We ran rMS-RPBEl on Si$_{\mathrm{Sb}}$ in cubic RhZnSb (rhodium zinc antimonide) (#216) (1 of 8 replaced) (remark: doubtful: it includes the strain energy of another functional's geometry) and found that its substitution energy is 0.38 eV.

We ran HSEsol on Va$_{\mathrm{V}}^{×}$ in orthorhombic PVO$_{4}$ (#63) (cell size N$_{atoms}$ = 36) (remark: not the ground state; doubtful) and found that its theoretical widest gap near the Fermi level is 1.972 eV.